First-principles data

MS0 gives the point defect B_i^{×} in rhombohedral CoV3Hf2 (space group R-3m, #166) (24-atom supercell) an electronic DOS in a window of about ±0.4 eV centered on the Fermi energy of 0.931 states/eV per atom.
DFT (PBEsol) gives the point defect V_In^{×} (site 1 of 4) in monoclinic In5ZnTe8 (space group C2, #5) (28-atom supercell) an electronic DOS in a window of about ±0.4 eV centered on the Fermi energy of 0.253 states/eV per atom.
BEEF-vdW gives the point defect Ag_Rh (site 2 of 3) in tetragonal Pt4Rh5Ir (space group P4/mmm, #123) (Ag doping level: 10%) an electronic DOS in a window of about ±0.4 eV centered on the Fermi energy of 1.519 states/eV per atom.
r2SCAN meta-GGA gives orthorhombic Ru3ZrHf2Ge2Si (space group Amm2, #38) an electronic DOS in a window of about ±0.4 eV centered on the Fermi energy of 0.416 states/eV per atom.